Computed values

Nb3Br8 (P-3m1)
functional: rVV10
formation energy: -1.22 eV atom⁻¹

Sr3Au2Ga4 (C2/m), (010) facet, slab thickness = 6.7 Å
functional: PBEsol
calculated VBM–CBM gap: 0.00 eV

chalcopyrite CuGaTe2 (I-42d), In substituting for Cu, 1 in 8
functional: HSE06
remark: doubtful: it includes the strain energy of another functional's geometry
substitution energy: 2.25 eV

TaMoFe4 (F-43m)
functional: TASK
near-Fermi-level density of states (DOS, window half-width ≈ 0.4 eV): 0.653 states/eV per atom
spin polarization P close to the Fermi level: 18.05 %
largest single-site spin moment (m_max): 2.502 μ_B

ScIn4N5 (Cm), neutral In vacancy (site 4 of 4), 30-atom cell
functional: r²SCAN
calculated gap between the highest occupied and lowest unoccupied levels: 0.126 eV

CsCrTe2 (R-3m)
functional: HSE06
magnetization M: 0.75 μB/atom

Te4O9 (R-3), Pb-on-Te substitution (6-fold site), substituted fraction x = 1/8
functional: LDA
remark: doubtful: the moment doesn't fit the electron count, so bands are partly filled on this k-mesh
total spin moment per cell: 0.666 μ_B
largest single-site spin moment (m_max): 0.040 μ_B

TiW2Mo4Al (R-3m), neutral Ti vacancy defect, 32-atom supercell, referenced to the pure elements
functional: MACE-MPA-0 (machine-learned potential)
formation energy E_f: 3.71 eV